{"compound": "sapphire (Al2O3)", "system": "substitutional F on the O site (F_O), charge 0, spin 1/2, about C2 symmetry, nucleus: F with 2 Al at 1.78 Å, part of the defect, 2.5 Å from the atom with the most spin", "method": "DD-PBE0 on HSE06 geometries", "remark": "this charge is never the stable one", "¹⁹F isotropic hfc constant [MHz]": 2144, "anisotropic ¹⁹F hyperfine constant b (A∥ = a + 2b) [MHz]": 133, "local spin population from Voronoi analysis [electrons]": 0.171}
{"compound": "monoclinic HfO2", "space_group": "P21/c", "system": "F on O's site next to interstitial F, charge +1, spin 1/2, on the O site with 3 Hf at a mean 2.08 Å, about C1 symmetry, nucleus: F with 3 Hf at 2.15 to 2.43 Å and 1 F at 2.29 Å, part of the defect, 3.69 Å from the atom with the most spin", "method": "DD-PBE0 on HSE06 geometries", "remark": "a lower, rearranged state exists", "¹⁹F isotropic hfc constant [MHz]": -1.08, "anisotropic ¹⁹F hyperfine constant b (A∥ = a + 2b) [MHz]": 1.66, "local spin population from Voronoi analysis [electrons]": 0.001}
{"compound": "wurtzite ZnO", "space_group": "P6_3mc", "system": "F–vacancy complex (F_O–Va_Zn), charge 0, spin 1/2, about C1 symmetry, nucleus: F with 3 Zn at 2.04 to 2.06 Å, part of the defect, 3.65 Å from the atom with the most spin", "method": "r2SCAN on HSE06 geometries", "remark": "in a test radical the isotropic part was over 25% off the all-electron value", "¹⁹F isotropic hfc constant [MHz]": -2.20, "anisotropic ¹⁹F hyperfine constant b (A∥ = a + 2b) [MHz]": 1.74}
{"compound": "4H-SiC", "system": "F–P complex (F_C–P_Si), 4H polytype, charge +1, spin 1/2, on the hexagonal site of Si and the quasi-cubic site of C, about C1 symmetry, nucleus: F with 2 Si at 1.77 Å, part of the defect, 2.58 Å from the atom with the most spin", "method": "PBEsol on HSE06 geometries", "remark": "in a test radical the isotropic part was over 25% off the all-electron value", "¹⁹F isotropic hfc constant [MHz]": 390, "anisotropic ¹⁹F hyperfine constant b (A∥ = a + 2b) [MHz]": 32.3}